crystal  space group  case  functional  calculated band gap [eV]
monoclinic La₄S₂TeSeH₄  C2/m  (001)-plane biaxial strain: +1.6%  PBEsol  1.74
KCaAs  P4/nmm  -  HSE06  2.02